{"formula": "KAmSiSe4", "sg": "P21", "xc": "hybrid DFT (HSE06)", "calculated band gap [eV]": 1.5}
{"formula": "monoclinic La₅SbP₄", "sg": "C2/m", "xc": "hybrid DFT (HSE06)", "calculated band gap [eV]": 0.0}
{"formula": "rhombohedral Cs₃Ag₃As₂", "sg": "R-3m", "xc": "hybrid DFT (HSE06)", "calculated band gap [eV]": 2.0}
{"formula": "monoclinic Y₂Co₂Sn₂C", "sg": "C2/m", "xc": "hybrid DFT (HSE06)", "calculated band gap [eV]": 0.0}
{"formula": "WZ GaAs", "xc": "hybrid DFT (HSE06)", "calculated band gap [eV]": 1.4, "measured": "GaAs (F-43m): band gap = 1.42 eV (300 K, bulk)"}
{"formula": "orthorhombic KPdPaTe₃", "sg": "Cmcm", "xc": "hybrid DFT (HSE06)", "calculated band gap [eV]": 1.0}
{"formula": "orthorhombic Na₂AlBr₅", "sg": "Cmcm", "xc": "hybrid DFT (HSE06)", "calculated band gap [eV]": 4.1}
{"formula": "orthorhombic BaAg₁₀In₂", "sg": "Fmmm", "xc": "DFT (r2SCAN)", "calculated band gap [eV]": 0.0}